Crystal	Symmetry	System	Theory	Seebeck coefficient α for a doping density of 1e+18/cm³ at 900 K [μV/K]	Seebeck coefficient α for a doping density of 1e+19/cm³ at 900 K [μV/K]	Seebeck coefficient α for a doping density of 1e+20/cm³ at 900 K [μV/K]	Seebeck coefficient α for a doping density of 1e+21/cm³ at 900 K [μV/K]
CaLu2O4	Cmcm	negative charge carriers (e⁻)	HSE06+SOC	-602	-404	-214	-68